{"compound": "trigonal LaMn2SbBi", "space_group": "P3m1, trigonal", "method": "MACE-MPA-0 (machine-learned potential)", "remark": "without LO-TO splitting", "top optical phonon [cm-1]": 176}
{"compound": "tetragonal ordered Ca0.5Sr0.5O2", "space_group": "I422, tetragonal", "system": "+3% strain applied along the [001] axis", "method": "CHGNet 0.3.0 (machine-learned potential)", "remark": "without LO-TO splitting", "top optical phonon [cm-1]": 827}
{"compound": "hcp Ti", "system": "+0.75% strain applied along the [0001] axis", "method": "PET-OMAD-S (machine-learned potential)", "remark": "without LO-TO splitting", "top optical phonon [cm-1]": 216}
{"compound": "orthorhombic strontium palladium oxide (Sr2PdO3)", "space_group": "Immm, orthorhombic", "system": "+1% strain applied along the [001] axis", "method": "WC", "remark": "without LO-TO splitting", "top optical phonon [cm-1]": 664}
{"compound": "tetragonal tin selenide (SnSe2)", "space_group": "P42/mnm, tetragonal", "method": "PET-OMAD-S+D3(BJ) (machine-learned potential)", "remark": "without LO-TO splitting", "top optical phonon [cm-1]": 214}
{"compound": "TaNbC2", "space_group": "P-6m2", "system": "at 10 GPa", "method": "PET-OMAD-S (machine-learned potential)", "remark": "without LO-TO splitting", "top optical phonon [cm-1]": 687}
{"compound": "C", "system": "sheet", "method": "DFT (r2SCAN)", "remark": "without LO-TO splitting", "top optical phonon [cm-1]": 1596}
{"compound": "MgZnO2", "space_group": "C2/m", "method": "DFT (r2SCAN)", "remark": "without LO-TO splitting", "top optical phonon [cm-1]": 593}